| Formula | Case | Functional | Si–O(leaving group) distance [Å] | Magnitude of the imaginary wavenumber [1/cm] |
|---|---|---|---|---|
| third transition state in the aqueous cleavage of the Si-O bond of Si(CH3)2(OH)-OSi(OH)3 (a cluster model of a low-k organosilicate) by H2PO4⁻ | 3 further explicit waters, etchant at 1 mol/L, associative path; at this point: Si-O breaks and 2 H transfers | B3LYP-D4/C-PCM | 2.091 | 579 |